Calculated properties

1. B2 RuAl (Pm-3m), at 10 GPa: DFT-r2SCAN electronic DOS in a window of about ±0.2 eV centered on the Fermi energy 0.715 states/eV per atom, Fermi velocity averaged over the Fermi surface 6.086 10⁵ m/s, free-carrier plasma energy averaged over all directions 8.319 eV, product of resistivity and electron mean free path, averaged over directions 5.386 10⁻¹⁶ Ω m²
2. TaMo3N4 (P-6m2): DFT-r2SCAN lowest zone-centre optic mode frequency (negative when imaginary) 124.2 cm-1